DFT results

SrPd7BrF15 [R3] by r²SCAN0 → crystal density 6.07 g cm⁻³, formation energy ΔE_cp relative to the most competing phases 57 meV per atom
CsCu3Co4Mn2O12 [C2/m] by r²SCAN+U → crystal density 5.35 g cm⁻³, formation energy ΔE_cp relative to the most competing phases 9 meV per atom